Simulation summary

## monoclinic Hf0.5Zr0.5O2 (P21/c) alloyed with Sn at 6.25% of the metal sites, on a (111) polar-phase template at 0% epitaxial strain, in its own energetically favored orientation, one Hf15Zr15Sn2O64 quasirandom configuration
r2SCAN+rVV10 results
remark: the monoclinic phase is strongly distorted
average Born effective charge of Sn: 4.44 e
average Born effective charge of Hf: 5.23 e
average Born effective charge of Zr: 5.30 e
average Born effective charge of O: -2.61 e